## orthorhombic RhRuNiTi (space group #47)
r²SCAN results
ΔHf: -0.4 eV/atom

## MoSi2-type CuHf2
r²SCAN results
density of states at the Fermi level with spin-orbit coupling: 0.47 per eV per atom
cohesive energy Ec including the spin-orbit interaction: 5.47 eV/atom

## PrOs2 (space group Fd-3m)
r²SCAN results
ΔHf: 0.0 eV/atom

## orthorhombic SnAu14As (space group #38), 119Sn Mössbauer parameters
r²SCAN results
isomer shift at Sn nuclei (CaSnO3 or SnO2 standard): 2.22 mm/s
QS(Sn): 0.16 mm/s
EFG Vzz (Sn): -1.88 ×10²¹ V/m²
electric field gradient asymmetry η at the tin nucleus: 0.53

## orthorhombic Ga2Zn6Mg (space group #71)
r²SCAN results
ΔHf: 0.0 eV/atom

## tetragonal Mn2AgGeTe4 (space group #121)
r²SCAN+rVV10 results
B/G ratio: 3.98
speed of longitudinal sound waves: 3.25 km/s
sound velocity vT (shear mode): 1.41 km/s
mean acoustic wave velocity: 1.59 km/s
Debye temperature: 150 K
minimal lattice thermal conductivity (k_min): 0.34 W/m-K

## NaRu(CO3)2 (space group R-3)
r²SCAN results
mean Na Bader volume: 8.0 Å3
mean Ru Bader volume: 12.1 Å3
mean C Bader volume: 3.1 Å3
mean O Bader volume: 13.0 Å3

## Mg3Ag3Zn2Ga (space group P-62m)
r²SCAN results
real part of the dielectric function at 633 nm: -11
Im(ε) at 633 nm: 25